Calculated properties

monoclinic gallium(III) oxide, O vacancy complexed with substitutional Ca on the Ga site, charge +3, spin 1, on the Ga site with 4 O at a mean 1.84 Å and the O site with 3 Ga at a mean 1.91 Å, about C1 symmetry, nucleus: Ga with 6 O at 1.92 to 2.07 Å, 2.07 Å from the atom with the most spin, mean of 2 alike by DD-PBE0 on HSE06 geometries (remark: the isotropic part lacks core polarization) → A_iso(⁶⁹Ga) -22.9 MHz, ⁶⁹Ga anisotropic hyperfine parameter b (A∥ = a + 2b) -0.22 MHz
wurtzite GaN in P63mc, Sc on Ga's site next to interstitial N, charge +2, spin 1/2, about Cs symmetry, nucleus: Ga with 3 N at 1.87 Å, 2.56 Å from the atom with the most spin by r2SCAN on HSE06 geometries (remark: the isotropic part lacks core polarization; in a test radical the isotropic part was over 25% off the all-electron value) → A_iso(⁶⁹Ga) 7.96 MHz, ⁶⁹Ga anisotropic hyperfine parameter b (A∥ = a + 2b) 0.32 MHz